Simulation summary

The reaction O-H* + MoO2Cl2 → O-MoO2Cl* + HCl (first ligand exchange) on a-HfO2 surface, OH coverage 6.7 nm⁻² (in-plane supercell area 1.19 nm²) was studied in transition-state theory on ωB97M-V//r2SCAN+rVV10 (remark: r2SCAN+rVV10 missed its lab check on barriers; one patch of a glass that a learned potential made; the products lie above the transition state; the saddle may be that of another motion), where its log10[k(100 °C)/s⁻¹], starting from the adsorbed state equals 2.2, its log10[k(200 °C)/s⁻¹], starting from the adsorbed state equals 5.0, its log10[k(300 °C)/s⁻¹], starting from the adsorbed state equals 6.8 and its log10[k(400 °C)/s⁻¹], starting from the adsorbed state equals 8.0.
Within r2SCAN+rVV10 on r2SCAN geometries, an extra magnesium atom in CH2-bridged organosilicate glass (SiCOH) with a CH2 bridge fraction of 0.25 (charge state 0, averaged over the lowest-energy site in each cell) (remark: not checked against measurements; the glass is a bond-switching model) is found to have an incorporation energy with respect to bulk Mg of 0.56 eV and a solution energy relative to a free Mg atom of -1.25 eV.
Within r2SCAN+rVV10 with PBEsol's Born charges and ε∞, a perovskite cell of 4 SrTiO3 units with 1 of its titanium atoms replaced by hafnium ((110) thin film at an equibiaxial strain of -2%, P1 phase, pseudocubic coordinates with a ≤ b, single-domain response at fixed strain and 0 K) (remark: this method missed its lab check; for one orientation of the dopants; seems to include a switch that may be irreversible; the cell is polar, so this may be a frozen ferroelectric's response; omits the quantum motion that keeps real SrTiO3 non-polar) is found to have a secant permittivity along the film normal between ±1 MV/cm of 202, an induced out-of-plane polarisation at a field of 1 MV/cm, in the stiffer sense of 4.96 μC cm⁻² and an out-of-plane energy storage density at 1 MV/cm (stiffer polarity) of 2.35 J/cm³.
Within HSE06 on r2SCAN geometries, an In atom (with a share of the trapped electrons; neighbours O at 2.01, 2.19 and 2.31 Å; nearest metal In at 2.72 Å; 2.7 Å from the defect) at interstitial H (charge -1; as a hydroxyl; nearest metals Zn at 2.6 Å, Zn at 2.6 Å, In at 2.7 Å, Ga at 2.8 Å and Ga at 3.1 Å) in low-density amorphous InGaZnO4 (4.75 g/cm³) (remark: such values missed their lab check, which had only other elements; a learned potential made the glass; metals trap two of the electrons, and in HSE06 such forms are almost never as stable as charge +1) is found to have a ¹¹⁵In quadrupole coupling C_Q (eQV_zz/h) of -518 MHz and a η_Q of 0.46.
An O atom (bonded to C, and to Co of the surface) of intact adsorbed HCOOH on uncovered (0001) face of cobalt (coverage = 1.19/nm2) was studied in PBEsol ΔSCF on r2SCAN+rVV10 geometries (remark: not checked against measurements), where its chemical shift of the oxygen 1s binding energy relative to oxygen bonded to carbon in HCOOH vapour, corrected by adding the work function of the adsorbate-free surface equals -1.63 eV.
gaseous MoF4⁻ (quartet, anion of: molybdenum tetrafluoride) was studied in ωB97X-D3(BJ), where its Hirshfeld charge on Mo equals 0.55 e, its Hirshfeld atomic charge of each F equals -0.39 e, its Hirshfeld atomic spin population of molybdenum equals 2.71 and its Hirshfeld spin population on each F atom equals 0.07.
The band of the rock of CH3 bonded to N (the highest in wavenumber of 3 such; 2 modes per cell) at the reacting site after the step Si-H* + HfCp(NMe2)3 → Si-Hf(C5H5)(NMe2)2* + HNMe2 on Si(100)-(2×1):H with one H bonded to each Si of every dimer (1.2 nm² per periodic cell) was studied in DFT-PBEsol (remark: not checked against measurements; the product may have lower forms), where its infrared band strength per cell for out-of-plane polarisation equals 7.4 km/mol.
the gas-phase unimolecular decomposition of the SiH2(OH) cation to SiH(OH) + H⁺ was studied in ωB97M-V//ωB97X-D3(BJ) (remark: not checked against measurements), where its dissociation energy at 0 K equals 8.51 eV.
polar orthorhombic (Pca21) HfO2 with Ce on 6.25% of the cation sites (clamped to the polar phase's (111) plane at +2% biaxial strain, in its own lowest orientation, one quasi-random Hf30Ce2O64 cell) was studied in r2SCAN+rVV10 (remark: not checked against measurements), where its smallest pseudocubic lattice constant equals 5.092 Å, its b_pc (a_pc ≤ b_pc ≤ c_pc) equals 5.108 Å and its longest pseudocubic lattice parameter equals 5.298 Å.
the reaction Al(C2H5)Cl* → Al(C2H5)* + Cl* on Al/Rh-terminated RhAl(110) was studied in RPBE//rev-vdW-DF2, where its activation energy from the adsorbed reactant equals 0.12 eV.
Within hybrid DFT (HSE06), an oxygen–boron defect pair (O_i–B_Si) in 4H-SiC (4H polytype, charge 0, spin 1/2, on the hexagonal site of Si, about C1 symmetry, nucleus: Si with 4 C at 1.87 to 1.89 Å, 4.52 Å from the atom with the most spin) (remark: the isotropic part lacks core polarization) is found to have a smallest-magnitude principal value of the ²⁹Si hyperfine tensor of -8.60 MHz, an intermediate-magnitude principal value of the ²⁹Si hyperfine tensor of -8.87 MHz and a largest-magnitude principal value of the ²⁹Si hyperfine tensor of -13.5 MHz.
Within DFT-PBEsol, the band of the antisymmetric N-H stretch of NH2 bonded to two Ru (one mode per cell) at the reacting site after the step NH3 → NH2* + H* (NH3 dissociates at a bond to H) on uncovered (0001) face of ruthenium (1.0 nm² per periodic cell) (remark: the product may have lower forms) is found to have an average length of the stretching bonds of 1.027 Å.
Rb2Au3Tl in Pmma (relaxed using the r2SCAN functional, a the shortest axis and c the longest) was studied in LAK, where its ρ₀λ product along a (constant mean free path approximation) equals 70.8 ×10⁻¹⁶ Ω m², its ρλ along the b axis at constant λ equals 172 ×10⁻¹⁶ Ω m², its c-axis ρ₀λ figure of merit in the constant-mean-free-path approximation equals 157 ×10⁻¹⁶ Ω m² and its ratio λ/⟨σ⟩ of mean free path to direction-averaged conductivity (constant λ) equals 114 ×10⁻¹⁶ Ω m².
a pair of neutral Na atoms in vacuum (lowest-lying state found, measured from the free-atom dissociation limit) was studied in scalar-relativistic Hartree-Fock (remark: not checked against measurements), where its interatomic potential at 0.1 Å equals 9160.6 eV, its interatomic potential at 0.125 Å equals 6436.8 eV, its interatomic potential at 0.15 Å equals 4763.3 eV, its interatomic potential at 0.2 Å equals 2879.8 eV, its interatomic potential at 0.25 Å equals 1861.7 eV and its interatomic potential at 0.3 Å equals 1239.4 eV.
Within TASK on r2SCAN geometries, Nb-substituted SnO2 (P42/mnm, 2.08% of the Sn sublattice, dopant concentration 5.7×10²⁰ cm⁻³) (neutral dopants on a regular lattice, r2SCAN cell of the dopant-free crystal, SOC off) (remark: not checked against measurements; dopant states pin the Fermi level, so the carrier count is an estimate) is found to have a mean energy of the third-lowest Nb d level in the conduction band (above the valence band edge) of 4.24 eV, a bottom of the third-lowest Nb d level in the conduction band (above the valence band edge) of 4.07 eV, a top of the third-lowest Nb d level in the conduction band (above the valence band edge) of 4.34 eV, a filling of the third-lowest Nb d level in the conduction band of 0.0 % and a share on Nb of the third-lowest Nb d level in the conduction band of 70 %.
Within rev-vdW-DF2, adsorbed NH3 on Si-terminated NbSi2(10-12) is found to have a ΔZPE of adsorption of 0.11 eV, a Bader charge on the adsorbate (net) of 0.05 e, a ΔΦ upon adsorption (1 adsorbate per 1.53 nm²) of -0.59 eV and an upper end of the adsorbate's harmonic vibrational spectrum of 3437 cm⁻¹.
Within DFT (r2SCAN), O_i in a-In-Ga-O (In:Ga = 1:2) (site hosting a peroxide anion at net defect charge 0, cation–O distances 1.95 Å (Ga) and 2.18 Å (In) for one atom, 2.14 and 2.15 Å (both In) for the other) (remark: a learned potential made the glass; not checked against measurements, and a related check on crystals missed; the RPA puts such levels lower in energy; one site in one model; includes a lasting rearrangement of the glass) is found to have an E_CBM - E(0/2−) of 0.86 eV.
Within optB86b-vdW, a 4-layer stack of H-MoTe2 in AbA BcB CbC AcA stacking (sites lettered from the bottom, anions in capitals) (remark: not checked against measurements) is found to have a mean electrostatic potential at the atomic positions in layer 2 referenced to that in layer 1 (bottom layer counted first) of -44.2 mV, a mean electrostatic potential at the atomic positions in layer 3 referenced to that in layer 2 (bottom layer counted first) of 0.0 mV and a mean electrostatic potential at the atomic positions in layer 4 referenced to that in layer 3 (bottom layer counted first) of 44.2 mV.
Within HSE06 on r2SCAN+rVV10 geometries, polar orthorhombic (Pca21) Hf0.5Zr0.5O2 with Gd on 6.25% of the cation sites and compensating vacancies on 1.56% of the O sites ((111) film at +1% biaxial strain, one quasi-random Hf15Zr15Gd2O63 cell, uniform polarization reversal with oxygen crossing the cation planes, through Pbcm) (remark: 4f levels left out) is found to have a theoretical band gap E_g (at the transition state) of 4.96 eV.
Within r2SCAN+rVV10//rev-vdW-DF2, the elementary step MoO(NH2)(OH)* → MoO(H2O)(NH)* on β-Mo2N(001) with Mo/N termination (remark: the same calculation in rev-vdW-DF2 missed its lab check) is found to have an activation energy from the adsorbed reactant of 1.40 eV.
Within rev-vdW-DF2//r2SCAN+rVV10, the reaction C2H3O2* + H2 → AcOH + H* at a full inhibitor layer of acetic acid (bound by AcOH + OH* → C2H3O2* + H2O; 0.7 per nm²) on methylated a-SiO2 slab modeling SiOCH, bearing 2.8 Si-CH3 groups and 1.4 OH groups per nm² (in-plane cell area 1.45 nm²) (remark: r2SCAN+rVV10 missed its lab check on layers' densities and losses; one patch of a glass that a learned potential made; the slab may have a lower form) is found to have an activation energy from the adsorbed state of 1.44 eV, an E_TS relative to the separated reactants of 1.36 eV, a ΔE_r for forming the adsorbed products from the non-interacting reactants of 0.54 eV, a ΔE, separated reactants → separated products of 0.92 eV and a desorption energy E_des of the gas-phase product of 0.39 eV.
Within RPBE ΔSCF on r2SCAN+rVV10 geometries, a surface Ru atom (bonded to H, 6 Al and 4 Ru, and to Si of the adsorbate; 0.1 Å above the adsorbate-free surface's top heavy atom; one of 2 alike) beside reacted SiH3Cl (split into SiH (on Ru), 2 × H (on Ru) and Cl (on Al and Ru)) on bare RuAl(110) (coverage 1.00 per nm²) (remark: its lab check passed, but had no case like this; other products may be lower) is found to have a Ru 3d5/2 relative binding energy (substrate line set to zero) of 0.36 eV.
the gas-phase dissociation Sb(vinyl)Cl2⁻ → Sb(vinyl)Cl + Cl⁻ was studied in ωB97M-V//ωB97X-D3(BJ) (remark: not checked against measurements), where its dissociation energy at 0 K equals 1.51 eV.
Within ωB97X-D3(BJ), the exchange reaction WCl6(g) + AlI3(g) → WCl5I(g) + AlClI2(g) is found to have a bond length r(W–Cl) (reactant 1, reacting bond) of 2.27 Å, a W-Cl Mayer BO (reacting bond, reactant 1) of 1.17, a Hirshfeld atomic charge on tungsten in reactant 1 of 0.57 e, an Al–I bond length (reacting bond, second reactant) of 2.43 Å, a MBO(Al–I) for the reacting bond in the second reactant of 1.29 and a Hirshfeld partial charge on the Al atom of the second reactant of 0.35 e.